{"compound": "gallium aluminum antimonide (GaAlSb2)", "space_group": "P-4m2, No. 115", "system": "point defect Rh_Al, ordered alloy", "method": "HSE06", "distance from the Rh atom to its nearest neighbour, Sb (charge +1) [Å]": 2.55, "displacement of the Rh atom from the lattice site (charge +1) [Å]": 0.02, "distance from the Rh atom to its nearest neighbour, Sb (charge 0) [Å]": 2.53, "displacement of the Rh atom from the lattice site (charge 0) [Å]": 0.27, "distance from the Rh atom to its nearest neighbour, Sb (charge -1) [Å]": 2.53, "displacement of the Rh atom from the lattice site (charge -1) [Å]": 0.19}